Computed values

Rb₂AgBiF₆ (P2₁/c)
functional: r2SCAN + SOC
valence-band spin splitting: 0.00 meV
spin-splitting coefficient αVB: 0.00 eV Å
conduction-band spin splitting: 0.00 meV
spin-splitting strength α in the conduction band: 0.00 eV Å

Sr₆PN₂Cl₃ (C2/m)
functional: r2SCAN + SOC
valence-band spin splitting: 0.00 meV
spin-splitting coefficient αVB: 0.00 eV Å
conduction-band spin splitting: 0.00 meV
spin-splitting strength α in the conduction band: 0.00 eV Å

K₂YGaBr₆ (R3)
functional: r2SCAN + SOC
valence-band spin splitting: 0.00 meV
spin-splitting coefficient αVB: 0.07 eV Å
conduction-band spin splitting: 5 meV
spin-splitting strength α in the conduction band: 0.10 eV Å

KP5 (Pmc21)
functional: r2SCAN + SOC
valence-band spin splitting: 0.00 meV
conduction-band spin splitting: 0.00 meV

C9H11Cd2NO13 (P-1)
functional: r2SCAN + SOC
valence-band spin splitting: 0.00 meV
spin-splitting coefficient αVB: 0.00 eV Å
conduction-band spin splitting: 0.00 meV
spin-splitting strength α in the conduction band: 0.00 eV Å

SrMgPH (R3̄m)
functional: r2SCAN + SOC
valence-band spin splitting: 0.00 meV
spin-splitting coefficient αVB: 0.00 eV Å
conduction-band spin splitting: 0.00 meV
spin-splitting strength α in the conduction band: 0.00 eV Å

Rb2NaInF6 (Fm-3m)
functional: r2SCAN + SOC
valence-band spin splitting: 0.00 meV
spin-splitting coefficient αVB: 0.00 eV Å
conduction-band spin splitting: 0.00 meV
spin-splitting strength α in the conduction band: 0.00 eV Å

C₁₆H₁₈N₄S₂ (P2₁/c)
functional: r2SCAN + SOC
valence-band spin splitting: 0.00 meV
spin-splitting coefficient αVB: 0.00 eV Å
conduction-band spin splitting: 0.00 meV
spin-splitting strength α in the conduction band: 0.00 eV Å

Cs2Y2ZrSe6 (C2/m)
functional: r2SCAN + SOC
valence-band spin splitting: 0.00 meV
spin-splitting coefficient αVB: 0.00 eV Å
conduction-band spin splitting: 0.00 meV
spin-splitting strength α in the conduction band: 0.00 eV Å

C10H16N2O4 (P21)
functional: r2SCAN + SOC
valence-band spin splitting: 0.00 meV
conduction-band spin splitting: 0.00 meV

Fr₂PtS₂ (Immm)
functional: r2SCAN + SOC
valence-band spin splitting: 0.00 meV
spin-splitting coefficient αVB: 0.00 eV Å
conduction-band spin splitting: 0.00 meV
spin-splitting strength α in the conduction band: 0.00 eV Å

RbYIn₂Cl₆ (R3)
functional: r2SCAN + SOC
valence-band spin splitting: 0.00 meV
conduction-band spin splitting: 61 meV
spin-splitting strength α in the conduction band: 0.35 eV Å